Computed values

Compound  Space group  Functional  Result
monoclinic CaIrO₄  P2₁, no. 4  DFT-r2SCAN  root-mean-square displacement of oxygen atoms along a at 298 K 0.081 Å; b-axis RMS displacement of O at 298 K 0.088 Å; rms displacement of O along c at 298 K 0.086 Å
rhombohedral Bi₂GeSe₄  R3m, no. 160  r2SCAN+rVV10  rms displacement of Bi along c at 298 K 0.139 Å; root-mean-square displacement of bismuth perpendicular to the c axis at 298 K 0.098 Å; rms displacement of Ge along c at 298 K 0.136 Å; root-mean-square displacement of germanium perpendicular to the c axis at 298 K 0.124 Å; rms displacement of Se along c at 298 K 0.131 Å; root-mean-square displacement of selenium perpendicular to the c axis at 298 K 0.101 Å
orthorhombic O₄PbSr₂  Pbam, no. 55  DFT-r2SCAN  root-mean-square displacement of strontium atoms along a at 298 K 0.074 Å; b-axis RMS displacement of Sr at 298 K 0.089 Å; rms displacement of Sr along c at 298 K 0.074 Å; root-mean-square displacement of lead atoms along a at 298 K 0.074 Å; b-axis RMS displacement of Pb at 298 K 0.065 Å; rms displacement of Pb along c at 298 K 0.066 Å
orthorhombic MgPtSr  Pnma, no. 62  DFT-r2SCAN  root-mean-square displacement of platinum atoms along a at 298 K 0.095 Å; b-axis RMS displacement of Pt at 298 K 0.095 Å; rms displacement of Pt along c at 298 K 0.112 Å